Computed values

A C atom (in C5HF4O2; bonded to H and 2 C, and to 2 Ti of the surface) of reacted hexafluoroacetylacetone (enol) (split into C5HF4O2 (on Ti), 2 × F (on Ti) and H (on Ti)) on bare Ti(0001) (coverage 0.84 per nm²) was studied in r2SCAN ΔSCF on r2SCAN+rVV10 geometries (remark: not checked against measurements; other products may be lower), where its core-level C 1s binding-energy shift (relative to C bonded to H and 2 C in gaseous Hhfac, after adding the adsorbate-free surface's work function) equals -2.56 eV, its initial-state part of the C 1s shift (relative to C bonded to H and 2 C in gaseous Hhfac, after adding the adsorbate-free surface's work function) equals 0.20 eV and its final-state (screening) part of the C 1s shift (relative to C bonded to H and 2 C in gaseous Hhfac, after adding the adsorbate-free surface's work function) equals -2.76 eV.
Within PBEsol ΔSCF on r2SCAN+rVV10 geometries, a C atom (in a molecule with no bond to the surface; bonded to O and 3 C) of intact adsorbed tBuOH on amorphous SiO₂ surface with OH at an areal density of 4.1 nm⁻² (surface coverage 0.69 nm⁻²) (remark: not checked against measurements; one small patch, and a learned potential made the glass; the surface is metastable, as it has a lower form) is found to have a core-level C 1s binding-energy shift (relative to C bonded to O and 3 C in gaseous tBuOH) of 0.06 eV.
A C atom (bonded to 3 H and N; one of 10 alike) of intact adsorbed Ta(NMe2)5 on hydroxylated monoclinic HfO2(-111), with 2.3 terminal OH and 2.3 bridging OH per nm² (coverage 0.76 per nm²) was studied in HSE06 ΔSCF on r2SCAN+rVV10 geometries (remark: not checked against measurements; at best metastable, as a reacted form is lower), where its C 1s core-level shift referenced to C with 3 H neighbours and one N neighbour in Ta(NMe2)5 vapour equals -0.42 eV.
A C atom (bonded to H and 2 C, and to Ru of the surface; one of 3 alike) of intact adsorbed ZrCp(NMe2)3 on clean Ru(0001) (surface coverage 0.99 nm⁻²) was studied in RPBE ΔSCF on r2SCAN+rVV10 geometries (remark: not checked against measurements; partly dissociated, with a bond stretched by over 18%), where its core-level C 1s binding-energy shift (relative to C bonded to H, 2 C and Zr in gaseous ZrCp(NMe2)3, after adding the adsorbate-free surface's work function) equals -0.67 eV.
A C atom (bonded to 3 H and N, and to Ti of the surface; one of 2 alike) of intact adsorbed Ta(NMe2)5 on bare (001) surface of C54-TiSi₂ (surface coverage 0.64 nm⁻²) was studied in RPBE ΔSCF on r2SCAN+rVV10 geometries (remark: not checked against measurements; the thin slab distorts; the surface is metastable, as it has a lower form; at best metastable, as a reacted form is lower), where its C 1s XPS chemical shift vs. C bonded to 3 H and N in gas-phase Ta[N(CH3)2]5 (adsorbate-free surface work function added) equals -1.11 eV.
Within PBEsol ΔSCF on HSE06 geometries, a C atom (bonded to 1 F at 1.39 Å and 3 C at 1.55 to 1.64 Å; bonded to the added F; 1.0 Å into the 4H-SiC from the interface at the Si face (0001) of 4H-SiC) at a regular C-C bond with added 2 F (charge 0; 0.4 Å into the 4H-SiC from the interface at the Si face (0001) of 4H-SiC) in a stack of SiO₂ on 4H-SiC(0001) and (000-1) (model 4) (remark: atoms' shifts narrowly missed their lab check; one small model of the interface; a bond of the stack has broken; the named bond stays whole, and another breaks) is found to have an E_B(C 1s, with defect) − E_B(C 1s, same atom without defect) of 1.79 eV, a C 1s chemical shift due to initial-state effects, relative to the same atom in the defect-free system of 1.63 eV and a core-hole screening contribution to the C 1s shift with respect to the same atom in the absence of the defect of 0.16 eV.
A C atom (in CH3; bonded to 3 H, and to Al and 2 Ru of the surface) of reacted Pt(MeCp)Me3 (split into C8H12Pt (on Al and Ru), CH3 (on Al and Ru) and H (on Ru)) on bare RuAl(110) (coverage 1.00 per nm²) was studied in r2SCAN ΔSCF on r2SCAN+rVV10 geometries (remark: not checked against measurements; other products may be lower), where its C 1s BE shift (adsorbate-free surface WF added, ref. C bonded to 3 H and Pt in MeCpPtMe3 gas) equals -0.38 eV.
A C atom (bonded to H and 2 C; one of 5 alike) of intact adsorbed aniline on OH-terminated α-Al₂O₃(1-102) with terminal and bridging OH densities of 4.1 and 4.1 nm⁻², respectively (surface coverage 0.82 nm⁻²) was studied in PBEsol ΔSCF on r2SCAN+rVV10 geometries (remark: not checked against measurements), where its C 1s binding energy shift referenced to the C bonded to H and 2 C in gas-phase C6H5NH2, average of 5 such atoms equals -0.28 eV.